{"compound": "orthorhombic ordered W0.75Mo0.25Ru3", "space_group": "Pmm2", "system": "neutral W monovacancy (site 3 of 3), 32-atom supercell, referenced to the pure elements", "method": "HSE06", "remark": "doubtful: it includes the strain energy of another functional's geometry", "formation enthalpy [eV]": 3.99}
{"compound": "monoclinic Sn3Ge8Si", "space_group": "Cm", "system": "neutral Sn interstitial, 36-atom supercell, referenced to the pure elements", "method": "PET-OMat-S (machine-learned potential)", "formation enthalpy [eV]": 2.23}
{"compound": "hexagonal AgCu6In", "space_group": "P-6m2", "system": "neutral interstitial C atom, 24-atom supercell, referenced to the pure elements", "method": "MS-PBEl", "remark": "doubtful: it includes the strain energy of another functional's geometry", "formation enthalpy [eV]": 3.31}
{"compound": "cubic Co2AlSi", "space_group": "Fm-3m", "system": "neutral antisite Co on the Al sublattice, 32-atom supercell, referenced to the pure elements", "method": "HSE06", "remark": "doubtful: it includes the strain energy of another functional's geometry", "formation enthalpy [eV]": 1.18}
{"compound": "tetragonal YZn2Al2", "space_group": "I4/mmm", "system": "neutral antisite Y on the Al sublattice, 25-atom supercell, referenced to the pure elements", "method": "HSE06", "remark": "doubtful: it includes the strain energy of another functional's geometry", "formation enthalpy [eV]": 2.37}
{"compound": "tetragonal Rb2KNbO4", "space_group": "I-42m", "system": "neutral O interstitial, 32-atom supercell, referenced to the pure elements", "method": "MACE-MPA-0+D3(BJ) (machine-learned potential)", "formation enthalpy [eV]": -0.27}
{"compound": "rhombohedral HfPtGa6", "space_group": "R-3m", "system": "neutral Pt monovacancy, 32-atom supercell, referenced to the pure elements", "method": "MACE-MPA-0 (machine-learned potential)", "formation enthalpy [eV]": 2.26}
{"compound": "In3GaSe3S", "system": "neutral S-on-In antisite (next to 1 Ga and 3 Se) in a sheet, 32-atom cell, from the pure elements", "method": "HSE06", "formation enthalpy [eV]": 2.65}
{"compound": "In2Ga5Sb7", "space_group": "P1", "system": "neutral Li interstitial, 28-atom cell, from the pure elements", "method": "HSE06", "remark": "doubtful: it includes the strain energy of another functional's geometry", "formation enthalpy [eV]": 0.04}
{"compound": "rhombohedral Yb3Pt4", "space_group": "R-3", "system": "neutral Pt monovacancy (site 2 of 3), 28-atom cell, Yb-rich growth conditions", "method": "HSE06", "remark": "doubtful: it includes the strain energy of another functional's geometry", "formation enthalpy [eV]": -0.45}
{"compound": "Zr4AuGa", "space_group": "P4/mcc", "system": "neutral Zr-on-Au antisite, 24-atom cell, from the pure elements", "method": "LDA", "remark": "doubtful: it includes the strain energy of another functional's geometry", "formation enthalpy [eV]": 1.27}
{"compound": "BeAs2", "space_group": "P21/c", "system": "neutral As vacancy (site 1 of 4), 48-atom cell, As-rich", "method": "HSE06", "remark": "doubtful: it includes the strain energy of another functional's geometry", "formation enthalpy [eV]": 3.28}
{"compound": "hexagonal IrZnGa", "space_group": "P-62m", "system": "neutral Ga monovacancy, 27-atom supercell, referenced to the pure elements", "method": "PBEsol", "remark": "doubtful", "formation enthalpy [eV]": 2.05}
{"compound": "tetragonal SrRu2GeAs", "space_group": "I4mm", "system": "neutral As monovacancy, 25-atom supercell, referenced to the pure elements", "method": "r2SCAN+SOC", "remark": "doubtful: it includes the strain energy of another functional's geometry", "formation enthalpy [eV]": 4.71}
{"compound": "In3Se2", "space_group": "Fdd2", "system": "neutral Se interstitial, 30-atom cell, In-rich", "method": "PBEsol", "formation enthalpy [eV]": 1.01}
{"compound": "hexagonal Fe3GaSn2", "space_group": "P6/mmm", "system": "neutral antisite Sn on the Ga sublattice, 36-atom supercell, referenced to the pure elements", "method": "PBEsol", "formation enthalpy [eV]": 0.13}
{"compound": "Ca3Y3AgS8", "space_group": "R-3m", "system": "neutral S vacancy (5-fold site), 30-atom cell, from the pure elements", "method": "r2SCAN", "formation enthalpy [eV]": 3.64}
{"compound": "monoclinic Ga2AlAs3", "space_group": "P21", "system": "neutral As monovacancy (next to 1 Al and 3 Ga), 72-atom supercell, referenced to the pure elements", "method": "PBEsol", "remark": "doubtful", "formation enthalpy [eV]": 3.20}
{"compound": "trigonal WMo3S4Se2Te2", "space_group": "P3m1", "system": "neutral Se monovacancy (site 2 of 2), 36-atom supercell, referenced to the pure elements", "method": "r2SCAN+D3(BJ)", "formation enthalpy [eV]": 3.10}
{"compound": "tetragonal KNa2AsS4", "space_group": "I-42m", "system": "neutral As monovacancy, 32-atom supercell, referenced to the pure elements", "method": "r2SCAN", "formation enthalpy [eV]": 5.36}
{"compound": "tetragonal In2GaN3", "space_group": "P-4m2", "system": "neutral In monovacancy (site 2 of 3), 48-atom supercell, referenced to the pure elements", "method": "r2SCAN", "formation enthalpy [eV]": 6.10}
{"compound": "tetragonal ordered Mg0.875Zn0.125O", "space_group": "P4/mmm", "system": "neutral Mg monovacancy (site 4 of 4), 32-atom supercell, referenced to the pure elements", "method": "OFR2", "formation enthalpy [eV]": 7.55}
{"compound": "tetragonal La2Zn2In", "space_group": "P4/mbm", "system": "neutral In monovacancy, 30-atom supercell, referenced to the pure elements", "method": "r2SCAN+D3(BJ)+SOC", "remark": "doubtful: it includes the strain energy of another functional's geometry", "formation enthalpy [eV]": 2.56}
{"compound": "Pt5AgSi", "space_group": "P4/mmm", "system": "neutral Pt vacancy (11-fold site), 28-atom cell, from the pure elements", "method": "PBEsol", "formation enthalpy [eV]": 1.48}
{"compound": "monoclinic InGa5AlSb7", "space_group": "Cm", "system": "neutral Sb monovacancy (site 5 of 7), 42-atom supercell, referenced to the pure elements", "method": "BEEF-vdW", "remark": "doubtful: it includes the strain energy of another functional's geometry", "formation enthalpy [eV]": 0.91}
{"compound": "full-Heusler NbNi2Sn", "system": "neutral Nb monovacancy, 32-atom supercell, referenced to the pure elements", "method": "HSE06", "remark": "doubtful: it includes the strain energy of another functional's geometry", "formation enthalpy [eV]": 0.66}
{"compound": "trigonal ZrSnPt3Se10", "space_group": "P3m1", "system": "neutral Se monovacancy (site 5 of 10), 45-atom supercell, referenced to the pure elements", "method": "rVV10", "formation enthalpy [eV]": 0.98}
{"compound": "orthorhombic CaInAlS4", "space_group": "Cmcm", "system": "neutral antisite Ca on the In sublattice, 28-atom supercell, referenced to the pure elements", "method": "HSE06", "remark": "doubtful: it includes the strain energy of another functional's geometry", "formation enthalpy [eV]": -0.91}
{"compound": "TiRh4Al3", "space_group": "P4/mmm", "system": "neutral Ti-on-Al antisite (site 2 of 3), 32-atom cell, from the pure elements", "method": "PBEsol", "formation enthalpy [eV]": 0.97}
{"compound": "Al3PO7", "space_group": "R3m", "system": "neutral Al vacancy, 33-atom cell, from the pure elements", "method": "PBEsol", "formation enthalpy [eV]": 12.88}
{"compound": "monoclinic MgGaSnN3", "space_group": "Cc", "system": "neutral antisite Ga on the Sn sublattice, 36-atom supercell, referenced to the pure elements", "method": "optB88-vdW", "remark": "doubtful: it includes the strain energy of another functional's geometry", "formation enthalpy [eV]": 0.11}
{"compound": "rhombohedral MgGa2Te4", "space_group": "R-3m", "system": "neutral antisite Te on the Mg sublattice, 28-atom supercell, referenced to the pure elements", "method": "rVV10", "remark": "doubtful", "formation enthalpy [eV]": 2.57}